Within HISS, rock-salt titanium monocarbide [Fm-3m, No. 225] (+1% axial strain in the [111] direction) is found to have an electronic density of states near the Fermi level (within about 0.2 eV) of 0.082 states/eV per atom, an E(ε) − E(0) of 1.594 meV/atom and a σ (uniaxial, tension positive) of 5.313 GPa. Within OFR2, HfZrO [P3m1, No. 156] is found to have an electronic density of states near the Fermi level (within about 0.2 eV) of 0.267 states/eV per atom and a mean Fermi speed of 5.746 10⁵ m/s. Within mBEEF, ZrNiCuAl [F-43m, No. 216] is found to have an electronic density of states near the Fermi level (within about 0.2 eV) of 0.422 states/eV per atom and a mean Fermi speed of 4.034 10⁵ m/s. Within optPBE-vdW, MgScTi [P3m1, No. 156] (lattice fixed to that of MgScZr) is found to have an electronic density of states near the Fermi level (within about 0.2 eV) of 1.208 states/eV per atom, a mean Fermi speed of 1.452 10⁵ m/s, a polarization-averaged intraband plasma energy of 2.060 eV, a bare in-plane plasma frequency ωp,ab of 2.276 eV, a ħω_p,c of 1.537 eV and a ⟨ρλ⟩ (orientational average) of 21.97 10⁻¹⁶ Ω m². Ba₂MnZn₂Sb₂O₂ [I4/mmm, No. 139] was studied in DFT-HSE06, where its electronic density of states near the Fermi level (within about 0.2 eV) equals 0.019 states/eV per atom and its maximum local spin moment equals 4.380 Bohr magnetons. Within BEEF-vdW, Ta₈Al [I4/mmm, No. 139] is found to have an electronic density of states near the Fermi level (within about 0.2 eV) of 1.052 states/eV per atom. Ta₃Ru [Immm, No. 71] was studied in SCAN+rVV10, where its electronic density of states near the Fermi level (within about 0.2 eV) equals 0.505 states/eV per atom and its mean Fermi speed equals 5.508 10⁵ m/s. CuAg [Fd-3m, No. 227] (lattice fixed to that of PdAg) was studied in DFT (LDA) (remark: doubtful), where its electronic density of states near the Fermi level (within about 0.2 eV) equals 0.311 states/eV per atom. Within WC, Zn₂Sc₆O [Fm-3m, No. 225] is found to have an electronic density of states near the Fermi level (within about 0.2 eV) of 0.831 states/eV per atom. Within DFT-PBEsol, TaTi₃ [I4/mmm, No. 139] is found to have an electronic density of states near the Fermi level (within about 0.2 eV) of 1.592 states/eV per atom, a mean Fermi speed of 2.741 10⁵ m/s, a polarization-averaged intraband plasma energy of 5.344 eV, a bare in-plane plasma frequency ωp,ab of 5.045 eV, a ħω_p,c of 5.896 eV and a ⟨ρλ⟩ (orientational average) of 6.130 10⁻¹⁶ Ω m². Cu3Au-type PtNi₃ was studied in DFT (LDA), where its electronic density of states near the Fermi level (within about 0.2 eV) equals 1.774 states/eV per atom, its mean Fermi speed equals 2.397 10⁵ m/s, its spin polarization near the Fermi level equals -46.29 % and its maximum local spin moment equals 0.531 Bohr magnetons. Co₂NiAl [P4/mmm, No. 123] (6 GPa) was studied in r²SCAN+SOC, where its electronic density of states near the Fermi level (within about 0.2 eV) equals 0.637 states/eV per atom, its maximum local spin moment equals 1.624 Bohr magnetons and its magnitude of the largest atomic orbital magnetic moment equals 0.066 Bohr magnetons. Within HSEsol, Ca3CoC4 [C2/m] is found to have an electronic density of states near the Fermi level (within about 0.2 eV) of 0.202 states/eV per atom. Within AM05, niobium mononitride [Cm, No. 8] is found to have an electronic density of states near the Fermi level (within about 0.2 eV) of 0.389 states/eV per atom and a mean Fermi speed of 2.536 10⁵ m/s. Within DFT-PBEsol, RuCd₂ [P4/mmm, No. 123] (lattice fixed to that of RuIn₂) is found to have an electronic density of states near the Fermi level (within about 0.2 eV) of 0.833 states/eV per atom, a polarization-averaged intraband plasma energy of 5.036 eV, a bare in-plane plasma frequency ωp,ab of 5.084 eV, a ħω_p,c of 4.938 eV, a ⟨ρλ⟩ (orientational average) of 10.25 10⁻¹⁶ Ω m² and a basal-plane ρλ of 10.23 10⁻¹⁶ Ω m². HfZrTi₂N₄ [Cmmm, No. 65] was studied in DFT-HSE06 (remark: doubtful: the k-mesh, or the interpolation on it, may be too coarse), where its electronic density of states near the Fermi level (within about 0.2 eV) equals 0.315 states/eV per atom. Rh3AsP [I212121] (+0.8% biaxial strain in the (100) plane) was studied in BEEF-vdW, where its electronic density of states near the Fermi level (within about 0.2 eV) equals 0.532 states/eV per atom, its E(ε) − E(0) equals 1.538 meV/atom and its mean biaxial stress (tension positive) equals 2.248 GPa. InAuNiSn [P3m1, No. 156] ((11-20) in-plane biaxial strain of +0.75%) was studied in DFT-r2SCAN, where its electronic density of states near the Fermi level (within about 0.2 eV) equals 0.497 states/eV per atom, its mean Fermi speed equals 7.724 10⁵ m/s, its polarization-averaged intraband plasma energy equals 6.988 eV, its ⟨ρλ⟩ (orientational average) equals 9.211 10⁻¹⁶ Ω m² and its mean biaxial stress (tension positive) equals 0.936 GPa. Within DFT-PBEsol, Mn₂CoSn [F-43m, No. 216] (under uniaxial strain of +2.4% in the [111] direction, other dimensions fixed) (remark: doubtful) is found to have an electronic density of states near the Fermi level (within about 0.2 eV) of 1.094 states/eV per atom, a mean Fermi speed of 1.062 10⁵ m/s, a spin polarization near the Fermi level of 75.88 %, a maximum local spin moment of 3.048 Bohr magnetons, an E(ε) − E(0) of 6.112 meV/atom and a σ (uniaxial, tension positive) of 6.170 GPa. Within DFT-HSE06, Ru₂Rh [R32, No. 155] is found to have an electronic density of states near the Fermi level (within about 0.2 eV) of 0.637 states/eV per atom. TaHfV₂N₄ [Pmm2, No. 25] (lattice fixed to that of TaNbV₂N₄) was studied in optPBE-vdW, where its electronic density of states near the Fermi level (within about 0.2 eV) equals 0.542 states/eV per atom. Within DFT (LDA), In₄NAs₃ [Amm2, No. 38] is found to have an electronic density of states near the Fermi level (within about 0.2 eV) of 0.166 states/eV per atom. Within BEEF-vdW, NbWAlCu [Pmm2, No. 25] (lattice fixed to that of NbWIrCu) is found to have an electronic density of states near the Fermi level (within about 0.2 eV) of 0.693 states/eV per atom and a mean Fermi speed of 3.038 10⁵ m/s. Within DFT-HSE06, LaAgGa₂Al [I-4m2, No. 119] is found to have an electronic density of states near the Fermi level (within about 0.2 eV) of 0.201 states/eV per atom, a polycrystalline shear modulus in the Voigt-Reuss-Hill approximation of 53.37 GPa, a Young's modulus E in the Hill approximation of 131.2 GPa, a c11 of 139.6 GPa, a c12 of 42.04 GPa and a c13 of 53.91 GPa.